Simulation summary

Si-O bond of Si(OH)3-OC2H5 (model cluster of deposited SiO2) cleaved in water by HF, 3 additional explicit H₂O, etchant at 1 mol L⁻¹, associative reaction path by ωB97M-V/SMD//B3LYP-D4 (remark: this method missed its lab check) => gas-phase ΔE_el part of the activation Gibbs energy at 25 °C -23.4 kJ/mol, continuum solvation correction ΔΔG_solv to the free-energy barrier at 25 °C 19.8 kJ/mol, zero-point energy contribution to the Gibbs free energy of activation at 25 °C 12.9 kJ/mol, thermal enthalpy contribution to the Gibbs free energy of activation at 25 °C -3.4 kJ/mol, entropy correction (-TΔS) to the Gibbs activation energy at 25 °C 59.5 kJ/mol
oxidative attack of H2O2 on the Ge–Si bond of the Ge(OH)F2–SiH3 cluster model of SiGe in water, multistep oxidation in 1 M etchant with 3 extra explicit solvent waters by ωB97M-V/SMD//B3LYP-D4 (remark: this method missed its lab check; probably too high, as this functional overestimates saddles with a long O-O bond; ωB97M-V's barriers for Ge and SiGe are far above those from measured etch rates) => gas-phase ΔE_el part of the activation Gibbs energy at 25 °C 148.9 kJ/mol, continuum solvation correction ΔΔG_solv to the free-energy barrier at 25 °C -35.8 kJ/mol, zero-point energy contribution to the Gibbs free energy of activation at 25 °C -13.0 kJ/mol, thermal enthalpy contribution to the Gibbs free energy of activation at 25 °C 2.0 kJ/mol, entropy correction (-TΔS) to the Gibbs activation energy at 25 °C -5.6 kJ/mol
the aqueous cleavage of the Ga-O bond of GaCl2(H2O)-OGa(OH)2(H2O) (a cluster model of Ga2O3) by water, 3 further explicit waters, in pure water, hydrolysis by ωB97M-V/SMD//B3LYP-D4 (remark: this method missed its lab check; the metal has fewer neighbors than in many solids, so may react far more easily than its film; the metal may hold too few waters; ωB97M-V's barriers on metals are below measured ones; forms with a further bridge, which can be much lower, were left out) => gas-phase ΔE_el part of the activation Gibbs energy at 25 °C 68.2 kJ/mol, continuum solvation correction ΔΔG_solv to the free-energy barrier at 25 °C -48.5 kJ/mol, zero-point energy contribution to the Gibbs free energy of activation at 25 °C 2.3 kJ/mol, thermal enthalpy contribution to the Gibbs free energy of activation at 25 °C -3.8 kJ/mol, entropy correction (-TΔS) to the Gibbs activation energy at 25 °C 9.8 kJ/mol
acid hydrolysis of the W–O bond in the WO3 cluster model WO2(OH)-OWO2OH by aqueous H3O⁺, microsolvated with 1 extra H2O, 1 mol·L⁻¹ etchant, hydrolysis mechanism by ωB97M-V/SMD//B3LYP-D4 (remark: this method missed its lab check; rough, as its top isn't a saddle; the metal has fewer neighbors than in many solids, so may react far more easily than its film; the metal may hold too few waters; with so few waters the barrier may be far off; ωB97M-V's barriers on metals are below measured ones; forms with a further bridge, which can be much lower, were left out) => gas-phase ΔE_el part of the activation Gibbs energy at 25 °C -114.7 kJ/mol, continuum solvation correction ΔΔG_solv to the free-energy barrier at 25 °C 98.9 kJ/mol, zero-point energy contribution to the Gibbs free energy of activation at 25 °C 11.1 kJ/mol, thermal enthalpy contribution to the Gibbs free energy of activation at 25 °C -1.8 kJ/mol, entropy correction (-TΔS) to the Gibbs activation energy at 25 °C 49.9 kJ/mol